First-principles data

Q: What does r²SCAN+rVV10 give for a parallel bilayer of BN in Ab Ab stacking (-1% in-plane biaxial strain, sites labeled bottom to top, uppercase for anions and lowercase for cations) (remark: not checked against measurements)?
A: The energy relative to Ab Bc stacking is 27.37 meV per unit cell and the interlayer separation measured between the facing planes of atoms is 3.566 Å.